{"formula": "Mg₃Te₂S", "sg": "Cc, monoclinic", "xc": "r2SCAN+rVV10", "density [g/cm³]": 3.41, "energy above competing phases [meV/atom]": 44, "cohesive energy [eV/atom]": 3.46}
{"formula": "PtTi₃N", "sg": "Cmcm, orthorhombic", "xc": "r2SCAN+rVV10", "net magnetic moment [μB per atom]": 0.00}
{"formula": "K2PbO3", "sg": "Cmc21", "case": "(110) surface", "xc": "DFT (r2SCAN)", "surface energy [J/m²]": 0.42}
{"formula": "Bi2Ge3O9", "sg": "P63/m", "xc": "HSE06+D3", "calculated band gap [eV]": 4.60}